First-principles data

| formula | symmetry | case | theory | remark | result |
|---|---|---|---|---|---|
| titanium disilicide | Fddd | hafnium diffusing by the vacancy mechanism, Ti-site substitutional–vacancy pair, vacancy also on the Ti site, a shortest and c longest axis | PBEsol on r2SCAN geometries | not checked against measurements; an upper bound; activation energies built on it missed their lab check | energy barrier for migration parallel to [011] 4.00 eV; upper limit on the migration energy for diffusion in all three dimensions 4.61 eV; E_saddle,max (solute hops) − E_min (solute–vacancy pair) 3.84 eV |
| nickel monosilicide | Pnma | Siᵢ | r2SCAN | this method missed its lab check on diffusion in compounds; its lowest form is Si on Ni's site plus Ni interstitial | migration energy along the c axis 1.14 eV; activation enthalpy for diffusion parallel to c, ΔHf + ΔHm, at stoichiometry and 300 °C 4.04 eV; migration barrier along the c axis relative to the lowest metastable state on the path 0.42 eV |
| ordered Hf₀.₅Zr₀.₅O₂ | Pc | manganese interstitial migration, an ordered alloy, path: the lowest for long-range travel along one line, charge 0 | r2SCAN | a change of spin could lower the barrier; not checked against measurements | migration energy barrier 2.35 eV |
| zinc-blende gallium phosphide | F-43m | fluorine interstitial migration, path: the lowest for long-range travel, charge -1 | r2SCAN | not checked against measurements | migration energy barrier 1.11 eV; migration volume (positive if pressure raises the barrier) 0.2 Å^3; rate of change of the diffusion barrier with equibiaxial tensile strain in the (001) plane -1 meV/%; smallest signed change in migration barrier per unit tensile strain over all orientations, uniaxial stress along [110] -33 meV/%; highest change in migration barrier per unit tensile strain over all orientations, uniaxial stress along [110] 32 meV/% |
| magnesium oxide | Fm-3m | zinc interstitial migration, path: the lowest for long-range travel, charge +2 | PBEsol | not checked against measurements | migration energy barrier 0.79 eV; migration volume (positive if pressure raises the barrier) 0.6 Å^3; biaxial strain sensitivity of the activation energy for migration, (001) plane, tension positive, signed minimum over orientations -255 meV/%; strain derivative of the migration barrier for biaxial strain in the (001) plane (tensile positive), maximum over orientations 116 meV/%; smallest signed change in migration barrier per unit tensile strain over all orientations, uniaxial stress along [110] -150 meV/%; highest change in migration barrier per unit tensile strain over all orientations, uniaxial stress along [110] 55 meV/% |
| beta-Ga2O3 | C2/m | Sn migration by the vacancy mechanism, path: the lowest for long-range travel along one line, on Ga's site, paired with a vacancy of Ga, charge -2 | r2SCAN | depends on the cell's size; not checked against measurements | migration energy barrier 2.84 eV; migration volume (positive if pressure raises the barrier) 2.4 Å^3; rate of change of the diffusion barrier with equibiaxial tensile strain in the (001) plane 73 meV/%; strain derivative of the migration barrier for uniaxial stress along [100] (tensile strain positive) 96 meV/% |
| rhodium | Fm-3m | cobalt diffusing by the vacancy mechanism, substituting for Rh, as a complex with a vacant Rh site | optB86b-vdW on r2SCAN geometries | not checked against measurements | barrier to long-range 3D migration 1.61 eV; E_saddle,max (solute hops) − E_min (solute–vacancy pair) 1.30 eV; binding energy of the solute–vacancy pair (positive values mean binding) 0.02 eV |
| monoclinic hafnium oxide | P2₁/c | beryllium interstitial migration, path: the lowest for long-range travel along one line, charge +2 | HSE06 | not checked against measurements | migration energy barrier 0.60 eV |